Simulation summary

ZnCdC2O6 [R-3]
functional: DFT-PBEsol
volume: 10.4 Å3/atom

intermetallic TiNbCo4 [F-43m], tin dopant on a niobium site, 1 out of 4
functional: RPBE
remark: doubtful
net magnetic moment of the simulation cell (spin only): 5.982 Bohr magnetons

scandium zinc oxide Sc2ZnO4 [R3m], titanium dopant on a scandium site (6-fold site), 1 out of 8
functional: HSEsol
calculated largest spacing between adjacent energy levels near the Fermi level: 2.770 eV
calculated occupied-unoccupied gap: 1.584 eV
net magnetic moment of the simulation cell (spin only): 0.997 Bohr magnetons
maximum local spin moment: 0.875 Bohr magnetons

Sb2Te3, arsenic dopant on a tellurium site (6-fold site) in a sheet, biaxial strain ε_∥ = -2%, As doping level 8.33%
functional: DFT-PBE
calculated largest spacing between adjacent energy levels near the Fermi level: 0.680 eV
calculated occupied-unoccupied gap: 0.000 eV

PdSeS [P21/c], neutral vacant selenium site, 24-atom host supercell, chemical potentials taken from the elemental phases
functional: rev-vdW-DF2
ΔE_f: 1.63 eV

wurtzite BN, (11-20) facet, thickness t = 6.4 Å
functional: DFT-PBE
mean distance to the closest neighbouring atom: 1.495 Å
height difference between the highest and lowest nuclei in the film: 5.027 Å
minimum atomic pair distance r_min: 1.416 Å

Be3Zn3S4Se2 [Cm]
functional: DFT-PBEsol
average electron effective mass: 0.21 m_0

Fe, (110) thin film, thickness of about 8 Å, with substitution of the outermost Fe by Ru
functional: DFT-PBE
DOS near E_F (about ±0.2 eV): 1.296 states/eV per atom
degree of spin polarisation around E_F: 1.72 %
maximum local spin moment: 2.513 Bohr magnetons